Computed values

| Formula | Case | Theory | Remark | Transition-state energy relative to the isolated neutral dangling bond and gas-phase NH3 [eV] |
|---|---|---|---|---|
| a Ge dangling bond (backed by three Si) near the interface of SiO2 on relaxed Si0.75Ge0.25(001) | 0.5 Å into the Si0.75Ge0.25 from interface 2, total charge 0, reaction: Ge• + NH3 → Ge-NH2 + H | r2SCAN meta-GGA | one path at one site in one model; the bonds that change differ from those named; the released atom ends up bonded, not free; not checked against measurements | 1.59 |